First-principles data

[DFT-r2SCAN] intermetallic Pt₈Pd₃Au (C2/m, no. 12): formation energy per atom = -0.01 eV atom⁻¹
[PET-OMAD-S (machine-learned potential)] ScCuZnAl (F-43m): bulk modulus K = 97 GPa
[DFT-r2SCAN] Ba₃As₂P₄N₈O₆ (P1̄, no. 2), -2.4% uniaxial strain along [001]: maximum distance from Ba to its first-shell neighbors = 3.135 Å, avg. transverse strain εT = 0.671 %
[DFT-PBEsol] ordered HfZr₀.₅Ti₀.₅Si (Fmm2, no. 42): atomic volume = 17.6 A^3/atom
[DFT-PBEsol] praseodymium cobalt copper boride (Pr₂Co₃CuB₄) (C222, no. 21): total magnetic moment per atom = 0.43 μB per atom
[DFT-PBEsol] orthorhombic TiPd martensite (remark: without LO-TO splitting): highest phonon wavenumber at q = 0 (without LO–TO splitting) = 248 cm^-1
[DFT-PBEsol] BeAg₂SiO₄ (I4̄, no. 82): electron effective mass m* = 0.40 mₑ
[DFT-PBEsol] ordered In₀.₅Ga₀.₁₂₅Al₀.₃₇₅P (P4̄m2, no. 115): harmonic mean of the directional hole effective masses = 0.231 mₑ, GH = 38.57 GPa, Hill-averaged Young's modulus = 99.02 GPa, elastic stiffness coefficient c11 = 136.5 GPa, elastic stiffness coefficient c12 = 34.31 GPa
[DFT-HSE06] ordered Cd₀.₆Zn₀.₄S₀.₈Se₀.₂ (R3m, no. 160), -0.5% uniaxial strain along [11-20] (remark: without LO-TO splitting): highest phonon wavenumber at q = 0 (without LO–TO splitting) = 331 cm^-1
[DFT-PBEsol] intermetallic Ta₃Nb₂Ag (P4/mmm, no. 123): lowest optical-branch frequency at the BZ center (negative for an imaginary mode) = 75.18 cm^-1, phonon resistivity ρph perpendicular to c at T = 300 K = 25.48 μΩ-cm, ρph(300 K) along c = 59.14 μΩ-cm, EPC constant λ = 0.790, 300 K electron mean free path = 3.373 nm
[DFT-HSE06] SrPbTeO6 (P312): theoretical Eg = 3.36 eV
[DFT-PBEsol] LiCuGa₂Se₃S (P1, no. 1): atomic volume = 21.2 A^3/atom
[DFT-r2SCAN] ordered Ba₀.₅Sr₀.₂₅Ca₀.₂₅O (P2/m, no. 10), +5.4% shear strain between [100] and [010]: strain energy = 7.301 meV per atom, shear stress component = 2.371 GPa
[DFT-PBEsol] chromium titanium cobalt silicide (CrTiCoSi) (F4̄3m, no. 216): lowest optical-branch frequency at the BZ center (negative for an imaginary mode) = 246.9 cm^-1
[r2SCAN+D3(BJ)-ATM] Ca₂In₄SO₇ (R3m, no. 160) (remark: doubtful: it includes the strain energy of another functional's geometry): alloy formation enthalpy from the Fd3̄m parent compounds CaIn₂O₄ and CaIn₂S₄ = 44.60 meV per atom
[DFT-HSE06] intermetallic Ag₂CuZn (C2/m, no. 12) (remark: without LO-TO splitting): highest phonon wavenumber at q = 0 (without LO–TO splitting) = 188 cm^-1